Computed values

formula, case, functional, smallest of the three phosphorus vibration frequencies in the rigid-lattice approximation [cm⁻¹], middle of the three vibrational frequencies of P (host atoms fixed) [cm⁻¹], highest of the three vibrational frequencies of P (host atoms fixed) [cm⁻¹]
atomic P adsorbate on the Al-terminated Al3Ti (110) facet, "1.4 × 10¹⁴ P atoms/cm², lowest-energy position", rev-vdW-DF2, 178, 231, 302